Calculated properties

Crystal & Symmetry & Functional & Largest atomic spin magnetic moment [μ_B] \\
\hline
β-Gd2Mo3O12 & P-421m & SCAN+rVV10 & 6.826 \\